DFT results

compound & space group & case & theory & remark & ⁶⁹Ga principal hyperfine coupling constant (smallest in magnitude) [MHz] & middle principal value of A(⁶⁹Ga) by magnitude [MHz] & largest-magnitude principal value of the ⁶⁹Ga hyperfine tensor [MHz] \\
\hline
wurtzite gallium(III) nitride & P6$_{3}$mc, #186 & substitutional boron on the gallium site neighboring a gallium monovacancy (B$_{\mathrm{Ga}}$–V$_{\mathrm{Ga}}$), charge -1, spin 1, about C1 symmetry, nucleus: Ga with 4 N at 1.92 to 1.95 Å, 3.98 Å from the atom with the most spin & HSE06 & the isotropic part lacks core polarization & -45.1 & -49.2 & -50.7 \\
diamond cubic silicon & - & substitutional gallium atom neighboring an iron interstitial (Ga$_{\mathrm{Si}}$–Fe$_{\mathrm{i}}$), charge +1, spin 2, about Cs symmetry, nucleus: Ga with 4 Si at 2.34 to 2.49 Å and 1 Fe at 2.43 Å, part of the defect, 2.43 Å from the atom with the most spin & HSE06 & the isotropic part lacks core polarization & -5.76 & -13.7 & -25.4 \\
zinc-blende gallium(III) arsenide & F$\bar{4}$3m, #216 & gallium monovacancy (V$_{\mathrm{Ga}}$), charge 0, spin 3/2, about C3v symmetry, nucleus: Ga with 4 As at 2.45 to 2.46 Å, 6.19 Å from the atom with the most spin, mean of 3 alike & HSE06 & rough, as it's sensitive to the k-mesh; the isotropic part lacks core polarization & 4.65 & 4.74 & 7.76 \\
InGaZnO4 & P2/m & F on O's site next to Li on Zn's site, Ga and Zn ordered in rows, charge +2, spin 1, on the O site with 3 In and 1 Zn at a mean 2.12 Å, about C1 symmetry, nucleus: Ga with 5 O at 1.85 to 2.09 Å, 1.97 Å from the atom with the most spin, mean of 2 alike & HSE06 & the isotropic part lacks core polarization & -32.4 & -33.6 & -34.5 \\
zinc-blende GaP & F-43m & O on P's site, charge 0, spin 1/2, about C3v symmetry, nucleus: Ga with 1 O at 2.00 Å and 3 P at 2.36 to 2.40 Å, 3.74 Å from the atom with the most spin, mean of 3 alike & HSE06 & the isotropic part lacks core polarization & 46.6 & 47.9 & 64.3 \\
β-Ga2O3 & C2/m & interstitial O next to interstitial O, charge -1, spin 1/2, about Ci symmetry, nucleus: Ga with 5 O at 1.84 to 1.98 Å, 1.97 Å from the atom with the most spin, mean of 2 alike & HSE06 & this charge is never the stable one; the isotropic part lacks core polarization & -32.7 & -33.2 & -34.9 \\